First-principles data

orthorhombic antipolar HfO$_{2}$ (space group No. 61, Pbca) containing scandium on 6.25% of its cation sites and charge-balancing oxygen vacancies on 1.56% of its O sites, ε$_{xx}$ = ε$_{yy}$ = 0% referred to the polar phase's (001) plane, this phase's own lowest-energy orientation, one SQS realization, Hf$_{30}$Sc$_{2}$O$_{63}$ | LDA (remark: not checked against measurements) | relative energy with respect to the ferroelectric Pca2_1 film: -13.5 meV per formula unit
ZrO$_{2}$ (polar orthorhombic Pca2₁) doped with Ba on 6.25% of the cation sublattice and charge-balanced by vacancies on 3.12% of O sites, ε$_{xx}$ = ε$_{yy}$ = +2% referred to the polar phase's (001) plane, this phase's own lowest-energy orientation, one SQS realization, Zr$_{30}$Ba$_{2}$O$_{62}$ | HSE06 on r2SCAN+rVV10 geometries (remark: not checked against measurements) | relative energy with respect to the ferroelectric Pca2_1 film: -15.3 meV per formula unit
orthorhombic antipolar Hf$_{0.5}$Zr$_{0.5}$O$_{2}$ (space group No. 61, Pbca) containing yttrium on 12.5% of its cation sites and charge-balancing oxygen vacancies on 3.12% of its O sites, ε$_{xx}$ = ε$_{yy}$ = +2% referred to the polar phase's (001) plane, this phase's own lowest-energy orientation, one SQS realization, Hf$_{14}$Zr$_{14}$Y$_{4}$O$_{62}$ | GGA-PBEsol (remark: not checked against measurements) | relative energy with respect to the ferroelectric Pca2_1 film: -15.2 meV per formula unit
antipolar orthorhombic Pbca HfO$_{2}$ with a titanium cation fraction of 12.5%, ε$_{xx}$ = ε$_{yy}$ = +2% referred to the polar phase's (111) plane, this phase's own lowest-energy orientation, one SQS realization, Hf$_{28}$Ti$_{4}$O$_{64}$ | r2SCAN+rVV10 (remark: not checked against measurements) | relative energy with respect to the ferroelectric Pca2_1 film: 5.0 meV per formula unit
antipolar orthorhombic (Pbca) Hf0.5Zr0.5O2 with Ca on 6.25% of the cation sites and compensating vacancies on 3.12% of the O sites, clamped to the polar phase's (001) plane at -2% biaxial strain, in its own lowest orientation, one quasi-random Hf15Zr15Ca2O62 cell | GGA-PBEsol (remark: not checked against measurements) | relative energy with respect to the ferroelectric Pca2_1 film: -44.9 meV per formula unit
t-HfO$_{2}$:Nd (P42/nmc) with 6.25% Nd on the cation sublattice and 1.56% charge-compensating V_O on the O sublattice, ε$_{xx}$ = ε$_{yy}$ = -2% referred to the polar phase's (001) plane, this phase's own lowest-energy orientation, one SQS realization, Hf$_{30}$Nd$_{2}$O$_{63}$ | r2SCAN+rVV10 (remark: this method missed its lab check; the tetragonal cell is distorted, and is tetragonal only on average) | relative energy with respect to the ferroelectric Pca2_1 film: 36.3 meV per formula unit
monoclinic (P21/c) HfO2 with Er on 6.25% of the cation sites and compensating vacancies on 1.56% of the O sites, clamped to the polar phase's (111) plane at +2% biaxial strain, in its own lowest orientation, one quasi-random Hf30Er2O63 cell | HSE06 on r2SCAN+rVV10 geometries (remark: not checked against measurements) | relative energy with respect to the ferroelectric Pca2_1 film: 8.3 meV per formula unit
orthorhombic antipolar HfO$_{2}$ (space group No. 61, Pbca) containing calcium on 6.25% of its cation sites and charge-balancing oxygen vacancies on 3.12% of its O sites, ε$_{xx}$ = ε$_{yy}$ = +2% referred to the polar phase's (111) plane, this phase's own lowest-energy orientation, one SQS realization, Hf$_{30}$Ca$_{2}$O$_{62}$ | LDA (remark: not checked against measurements) | relative energy with respect to the ferroelectric Pca2_1 film: -10.7 meV per formula unit